* substitutional Si on an In site near the amorphous Al2O3/amorphous In3GaZn2O8 interface, d_int = 2.3 Å (in a-In3GaZn2O8, from interface #1): TASK (remark: one site in one model; shallow levels aren't counted) stable charge across the gap of amorphous In3GaZn2O8 1 e
* hydrogen interstitial near the heterointerface of an amorphous HfO2 film on amorphous In3GaZn2O8, amorphous In3GaZn2O8 layer, 3.6 Å away from interface 2, bonded to 1 oxygen when the charge is +1, and to 1 gallium and 1 indium when it is -1: HISS (remark: one site in one model; shallow levels aren't counted) stable charge across the gap of amorphous In3GaZn2O8 1 e